Task: estimate the HSE06 result for tetragonal CaAgZnSi2 in I-4m2 ((001) in-plane biaxial strain of +1.5%) (remark: without LO-TO splitting).
Answer: ω_max(Γ) 460 cm^-1

Q: What does BLYP+D3(BJ) give for HgO in P3221 (remark: without LO-TO splitting)?
A: The ω_max(Γ) is 550 cm^-1.

Q: What does HISS give for Bi2S2Te in I4/mmm (remark: without LO-TO splitting)?
A: The ω_max(Γ) is 306 cm^-1.

Q: What does rev-vdW-DF2 give for trigonal SnMoS3Te in P3m1 (remark: without LO-TO splitting)?
A: The ω_max(Γ) is 412 cm^-1.